ZrNb2Te6 [C2/m], sheet, 2 layers by HSE06+D3(BJ) -> theoretical bandgap energy 0.00 eV